HSE06+D3 predicts that C6H11Cl3O2 in #14 (under 4 GPa pressure) has a calculated band gap of 7.1 eV.
HSE06 predicts that Hg4SSe2Te in #121 (remark: doubtful: it includes the strain energy of another functional's geometry) has an energy relative to the P-4m2 ordering of 1.804 meV/atom.
PBEsol predicts that HfPd4In3 in #166 has a volume per atom of 17 Å³ per atom.
HSE06 predicts that Ag8Ni in I4/mmm (+1.5% biaxial strain in the (001) plane) has a D(E) averaged from about 0.2 eV below to about 0.2 eV above EF of 0.245 states/eV per atom, an energy relative to the unstrained structure of 1.401 meV/atom and a mean in-plane stress (negative in compression) of 0.835 GPa.
PET-OMAD-S (machine-learned potential) gives CoCuAl2 in #139 a volume per atom of 12 Å³ per atom.
r²SCAN+D3(BJ)-ATM+SOC gives AuAlF5 in P4/n (remark: doubtful: differences from other cells or methods may come from unequal k-meshes, smearings or other settings) a D(E) averaged from about 0.4 eV below to about 0.4 eV above EF of 0.167 states/eV per atom.
OFR2 predicts that ordered Sn0.375Si0.625C in #156 has a calculated band gap of 0.0 eV.
HLE17 gives beryllium telluride in #216 ((111) in-plane biaxial strain of +0.8%) a mh* (harmonic average over directions) of 0.364 m_e.